HfBr₄ on the fully Si–OH terminated 4H-SiC(0001) surface (1.02 intact molecules per nm²) was studied in ωB97M-V//r2SCAN+rVV10 (remark: not checked against measurements; an idealized termination), where its adsorption energy (negative if bound) equals -1.10 eV.
Within LDA, wurtzite AlN with Zn on 2.08% of the cation sites and O on 2.08% of the anion sites (no applied stress, one quasirandom Al₄₇ZnN₄₇O supercell, single-domain homogeneous reversal by way of the h-BN-type structure) (remark: the same calculation in r2SCAN+rVV10 missed its lab check; real films switch at far lower fields) is found to have an intrinsic coercive field from the path's steepest slope (forward) of 28.3 MV/cm and an intrinsic coercive field from the path's steepest slope (backward) of 28.2 MV/cm.
Within DD-r2SCAN, interstitial N in β-Ga₂O₃ (spin state with total moment 1 μB for defect charge +2 and 2 μB for defect charge +1, metastable form of the defect at charge +2) (remark: such values missed their lab check) is found to have a relaxation energy (charge +2, from the geometry of charge +1) of 1.79 eV, a Huang Rhys factor (charge +2, from the geometry of charge +1) of 67, an effective phonon energy (charge +2, along the +2/+1 configuration coordinate) of 24 meV, a relaxation energy (charge +1, from the geometry of charge +2) of 1.84 eV, a Huang Rhys factor (charge +1, from the geometry of charge +2) of 65 and an effective phonon energy (charge +1, along the +2/+1 configuration coordinate) of 25 meV.
Within r2SCAN+rVV10, the band of the Si-Si stretch of SiH2 bonded to Si (one mode per cell) at the reacting site after the step Si2H6(g) → Si2H5* + H* (at the two atoms of one dimer (bare Si and bare Ge)) on clean Si(001)-(2×1) surface (cell area 2.4 nm²) (remark: not checked against measurements; this method's intensities are noisy on Si and Ge, and weak ones by twofold or more; the product may have lower forms) is found to have an infrared intensity (per cell, field normal to the surface) of 1.4 km/mol.